Task: estimate the PET-OMAD-S (machine-learned potential) result for a neutral W self-interstitial in Mo$_{2}$TiWTe$_{8}$ (Cm) (supercell size: 24 atoms, reference: pure elements) (remark: doubtful: it includes the strain energy of another functional's geometry).
Answer: E$_{form}$ 1.63 eV

Q: What does DFT (PBEsol) give for the (10-10) surface of Ta2NbC3 (P-3m1) (5.4 Å film)?
A: The surface energy σ is 3.64 J m⁻².

Task: estimate the revPBE+D3(BJ) result for P substituting for Se (2-fold site) in Sb$_{2}$Se$_{3}$ (antimony selenide) (Pnma) (1 in every 24 substituted).
Answer: calculated largest eigenvalue gap in the neighborhood of the Fermi level 0.661 eV and calculated HOMO-LUMO gap 0.000 eV
Measurements on undoped Sb2Se3 (orthorhombic, Pnma) find a band gap of 1.2 eV.

Task: estimate the MACE-MPA-0 (machine-learned potential) result for a neutral missing As atom (site 2 of 2) in Al$_{4}$PAs$_{2}$Sb (R3m) (supercell size: 32 atoms, reference: pure elements).
Answer: E$_{form}$ 3.04 eV